Computed values

When Ta2Si2O8(SO4) (space group Cc, No. 9) is calculated with DFT (r2SCAN), the energy above hull is 0.0 meV/atom, the cohesive energy is 6.31 eV/atom, the density is 4.26 g/cm³ and the formation energy with spin-orbit coupling is -2.647 eV/atom. When Sr2MgRhO6 (space group I4/m, No. 87) is calculated with DFT (r2SCAN), the density is 5.45 g/cm³.